Relaxed structures from a DFT study of C on O's site next to Mg on Hf's site in HfZrO4 (Pc); polar orthorhombic phase, Hf and Zr in alternate (001) planes, on the O site with 2 Hf and 1 Zr at a mean 2.11 Å

They can include metastable forms, forms that only their symmetry keeps from distorting, and reference structures, such as a clean host or a free molecule. Many lattices were held, and may come from another functional. Learned potentials proposed many of the starting structures, and made any amorphous part.

A supercell with the defect (1 C, 23 Hf, 1 Mg, 95 O and 24 Zr atoms, charge +1, net moment 1 μB), relaxed in HSE06:
144
Lattice="-5.2731 -10.1022 5.0861 -5.25 5.0511 -10.1482 5.2808 -5.0511 -10.1641" pbc="T T T"
Zr -0.051 -1.18 -17.811
O -1.458 -4.964 -16.531
O -1.368 0.021 -16.471
O -3.216 -2.854 -15.925
O -0.152 -2.295 -15.795
Mg 0.036 -4.339 -15.252
Hf -2.459 -6.24 -15.213
C 1.037 -2.349 -15.092
Hf -2.477 -1.159 -15.137
O -3.85 -5.249 -13.967
O -3.804 -0.161 -13.969
O -1.167 0.202 -13.957
O -1.263 -4.927 -13.919
O 0.767 -2.736 -13.762
O -4.515 -2.853 -13.456
O -4.536 -7.929 -13.438
O -1.904 -7.272 -13.433
O -1.89 -2.156 -13.394
Zr -2.761 -8.918 -12.683
Zr -5.413 -6.245 -12.695
Zr -0.148 -6.238 -12.686
Zr -2.758 -3.898 -12.713
Zr 2.507 -3.909 -12.726
Zr -0.149 -1.109 -12.657
Zr -2.778 1.218 -12.673
O -3.986 -10.265 -11.417
O -1.351 -9.864 -11.41
O -4.034 -5.241 -11.417
O 1.24 -5.218 -11.409
O -1.392 -4.855 -11.394
O 3.853 -4.872 -11.428
O -4.038 -0.18 -11.434
O -1.401 0.181 -11.419
O 1.866 -2.805 -11.016
O -3.334 -7.893 -10.87
O -6.004 -7.3 -10.908
O -3.352 -2.866 -10.894
O -5.994 -2.217 -10.891
O -0.701 -2.209 -10.919
O -3.339 2.185 -10.861
O -0.694 -7.224 -10.849
Hf -2.439 -1.22 -10.195
Hf -5.079 1.163 -10.155
Hf -2.388 -11.152 -10.076
Hf -5.04 -8.903 -10.13
Hf 0.221 -8.901 -10.149
Hf -2.432 -6.213 -10.141
Hf 2.844 -6.234 -10.131
Hf -5.07 -3.879 -10.148
Hf 0.201 -3.881 -10.15
O -3.818 -0.216 -8.952
O -1.168 -9.895 -8.867
O -3.811 -5.21 -8.889
O 1.477 -5.219 -8.883
O -6.455 -4.876 -8.894
O -1.17 -4.86 -8.88
O 4.099 -4.873 -8.896
O -6.438 0.172 -8.888
O -1.193 0.161 -8.911
O -3.8 -10.17 -8.823
O -4.555 -7.864 -8.355
O 0.75 -2.867 -8.375
O -7.179 -2.197 -8.357
O -1.906 -2.181 -8.376
O -1.921 -12.284 -8.35
O 0.743 -7.903 -8.344
O -7.194 -7.214 -8.34
O -1.913 -7.204 -8.34
O 3.417 -7.243 -8.301
O -4.551 -2.868 -8.349
O -4.495 2.147 -8.31
Zr -2.743 1.06 -7.73
Zr -0.148 -11.295 -7.593
Zr -2.769 -8.856 -7.557
Zr 2.502 -8.942 -7.615
Zr -5.412 -6.204 -7.599
Zr -0.134 -6.226 -7.609
Zr -8.052 -3.868 -7.612
Zr -2.779 -3.853 -7.604
Zr 2.522 -3.891 -7.585
Zr -5.409 -1.187 -7.588
Zr -0.127 -1.207 -7.614
O -3.955 -0.147 -6.394
O 1.192 -10.255 -6.334
O -4.061 -10.244 -6.301
O -1.432 -9.931 -6.322
O -9.308 -5.238 -6.324
O -4.037 -5.22 -6.326
O 1.22 -5.226 -6.324
O -6.677 -4.854 -6.324
O -1.402 -4.857 -6.326
O -1.405 0.208 -6.347
O -0.734 -12.308 -5.798
O -3.358 -7.877 -5.772
O -0.702 -7.256 -5.813
O -5.992 -7.245 -5.796
O -8.631 -2.852 -5.814
O 1.92 -2.867 -5.803
O -3.351 -2.846 -5.79
O -5.958 -2.184 -5.761
O -0.72 -2.185 -5.814
Hf 0.186 -13.971 -5.083
Hf -2.468 -11.288 -5.08
Hf 0.178 -8.927 -5.065
Hf -7.707 -6.231 -5.065
Hf -2.439 -6.203 -5.061
Hf 0.169 -3.86 -5.079
Hf -2.474 -1.152 -5.08
Hf -5.078 -8.896 -5.046
Hf -5.079 -3.871 -5.049
O -3.827 -10.279 -3.8
O -1.2 -9.922 -3.815
O -9.096 -5.249 -3.804
O -3.822 -5.236 -3.803
O -6.463 -4.906 -3.805
O -1.183 -4.879 -3.808
O -3.849 -0.222 -3.783
O -1.21 0.182 -3.822
O -1.93 -12.307 -3.301
O -7.208 -7.257 -3.251
O -1.924 -7.24 -3.281
O 0.702 -2.868 -3.272
O -1.922 -2.187 -3.274
O -4.572 -7.926 -3.25
O -4.566 -2.895 -3.239
Zr -2.789 -8.918 -2.525
Zr -0.162 -6.251 -2.527
Zr -5.438 -6.238 -2.51
Zr -2.785 -3.864 -2.53
Zr -0.16 -1.186 -2.537
O -1.419 -9.938 -1.258
O -1.412 -4.869 -1.252
O -4.048 -10.288 -1.249
O -4.047 -5.243 -1.24
O -3.403 -7.888 -0.727
O -6.136 -7.286 -0.73
O -3.333 -2.854 -0.699
O -0.709 -2.188 -0.699
Hf -2.462 -11.279 0.008
Hf -5.099 -8.922 0
Hf -2.458 -6.229 0.012
O -3.852 -10.281 1.261
O -3.83 -5.236 1.276
O -4.579 -7.919 1.793
